DFT results

formula; system; theory; remark; shortest bond from adsorbate Si to surface Ti [Å]; shortest bond from adsorbate H to surface Ti [Å]; shortest bond from adsorbate Cl to surface Ti [Å]; longest Si-H bond length within the adsorbate [Å]; Si-Cl bond length within the adsorbate [Å]
SiH2Cl on Si-terminated C54 TiSi2(111) with 17.6 preadsorbed Ti atoms per nm²; supercell area of 1.36 nm²; rev-vdW-DF2; "the program warned about an electronic state; an adsorbed state may be short-lived"; 2.42; 2.04; 2.46; 1.63; 2.39